At the DFT (r2SCAN) level, MnNbCo4 (F-43m) (1 + 1 superlattice) shows a ΔH_f of -0.2 eV per atom. According to DFT (r2SCAN), RhLiZnGa (Pm) (1 + 1 superlattice) has a ΔH_f of -0.5 eV per atom. According to DFT-PBEsol, SrRh2B2 (Fddd) has a ΔH_f of -0.5 eV per atom. According to DFT (r2SCAN), V2Cu2AlIn (P4mm) (1 + 1 superlattice) has a ΔH_f of -0.1 eV per atom.